DFT results

HfZr₂B₆ (P6/mmm, no. 191) | DFT (LDA) | ΔHf: -1.14 eV/atom